Computed values

Ni2Ti (Fd-3m) was studied in vdW-DF-C09 (remark: doubtful: it includes the strain energy of another functional's geometry), where its E_f equals -0.4 eV per atom.
AuPd4Ba2Sb3 (P-4m2) was studied in SevenNet-l3i5 (machine-learned potential), where its E_f equals -0.7 eV per atom.
Within MS1, C5H5N3O (P-1) (remark: doubtful: it includes the strain energy of another functional's geometry) is found to have an E_f of -0.2 eV per atom.
Cd2Mg5S4Se3 (R3m) was studied in PBEsol, where its E_f equals -1.1 eV per atom.
Rh7Sn (Fm-3m) was studied in PET-OMat-S (machine-learned potential), where its E_f equals -0.1 eV per atom.
Sc5P4Sb (R-3m) was studied in SevenNet-l3i5 (machine-learned potential), where its E_f equals -1.4 eV per atom.
Within rev-vdW-DF2, Ge3Bi2Te6 (R-3m) is found to have an E_f of -0.2 eV per atom. In the lab, it shows a formation enthalpy of -234 kJ/mol.
GeSi4C7 (Amm2) was studied in mBEEF (remark: doubtful: it includes the strain energy of another functional's geometry), where its E_f equals 1.0 eV per atom.
MnCo3Fe2Ni2 (P-4m2) was studied in r2SCAN (remark: not the ground state; doubtful), where its E_f equals -0.1 eV per atom.
Within LDA, LaSi3 (Pm-3m) is found to have an E_f of -0.2 eV per atom.
VLaSe4 (I41/a) was studied in PBEsol, where its E_f equals -1.0 eV per atom.
Al3In3P2Bi3Sb (Pmm2) was studied in PET-OMAD-S (machine-learned potential), where its E_f equals 0.0 eV per atom.
Within PET-OMat-S (machine-learned potential), AlIn3N3As (P3m1) is found to have an E_f of -0.1 eV per atom.
SnGeO4 (Cmmm) was studied in LDA, where its E_f equals -1.9 eV per atom.
GaAg2ScS4 (C2) (C2 order) was studied in PBEsol, where its E_f equals -0.8 eV per atom.
Ge2C3 (Imma) was studied in MS-PBEl (remark: doubtful: it includes the strain energy of another functional's geometry), where its E_f equals 0.6 eV per atom.